First-principles data

| Crystal | Case | Theory | Remark | Φ<sub>n</sub>(top interface) − Φ<sub>n</sub>(stoichiometric top interface) [eV] |
|---|---|---|---|---|
| short-circuited Ru(0001)/Hf<sub>0.5</sub>Zr<sub>0.5</sub>O<sub>2</sub>(111)/Ru(0001) capacitor with a polar Pca2_1 film | 6 cation planes thick, ordered alloy, hcp Ru strained to fit the film, abrupt single-domain model, polarization counted from cubic fluorite, with Y in place of all the outermost cations and 1/2 O removed for each outermost cation at its top interface, polarized away from the top interface | PBEsol on r2SCAN+rVV10 geometries | not checked against measurements | 0.67 |